Calculated properties

Q: What does HSE06 ΔSCF on r²SCAN+rVV10 geometries give for an F atom (bonded to W, and to Hf of the surface; F-W 2.15 Å, F-surface Hf 2.13 Å) of intact adsorbed WF6 on clean (001) face of HfO2 in the monoclinic phase (coverage 0.95 per nm²) (remark: not checked against measurements; the surface is metastable, as it has a lower form; at best metastable, as a reacted form is lower; a bond of the surface opens)?
A: The F 1s binding energy shift relative to F bonded to W in gas-phase WF6 is -2.24 eV.